- amorphous HfO$_{2}$ surface bearing 6.7 OH groups per nm², tetrakis(dimethylamido)hafnium adsorbed on a full inhibitor layer of butanoic acid (bound by nPrCOOH + OH* → C4H7O2* + H2O; 5.0 per nm²), less one molecule per cell,, 1.19 nm² cell, gas at 10 Pa: transition-state theory on ωB97M-V//r2SCAN+rVV10 (remark: not checked against measurements; one patch of a glass that a learned potential made; with estimated vibrations) log10(equilibrium coverage) of the molecularly adsorbed species at 250 °C, as a fraction of sites and with reactions neglected -6.5
- bare tungsten(110), (cyclopentadienyl)trimethoxohafnium adsorbed on a full inhibitor layer of butanethiol (bound by BuSH → C4H9S* + ½ H2; 6.1 per nm²), 1.48 nm² cell, gas at 10 Pa: transition-state theory on rev-vdW-DF2//r2SCAN+rVV10 (remark: not checked against measurements; with estimated vibrations) log10(equilibrium coverage) of the molecularly adsorbed species at 250 °C, as a fraction of sites and with reactions neglected -11.7
- bare ruthenium(0001), bis(ethylcyclopentadienyl)ruthenium adsorbed on a full inhibitor layer of imidazole (bound by imidazole → C3H3N2* + ½ H2; 4.4 per nm²), less one molecule per cell,, 1.57 nm² cell, gas at 10 Pa: transition-state theory on rev-vdW-DF2//r2SCAN+rVV10 (remark: not checked against measurements; with estimated vibrations) log10(equilibrium coverage) of the molecularly adsorbed species at 250 °C, as a fraction of sites and with reactions neglected -7.5
- amorphous SiO$_{2}$ surface bearing 4.1 OH groups per nm², tris(methylcyclopentadienyl)yttrium adsorbed on a full inhibitor layer of (dimethylamino)trimethylsilane (bound by SiMe3(NMe2) + H* → SiC3H9* + C2H7N; 2.8 per nm²), less one molecule per cell,, 1.45 nm² cell, gas at 10 Pa: transition-state theory on r2SCAN+rVV10 (remark: not checked against measurements; one patch of a glass that a learned potential made; the slab has a lower form; with estimated vibrations) log10(equilibrium coverage) of the molecularly adsorbed species at 250 °C, as a fraction of sites and with reactions neglected -6.2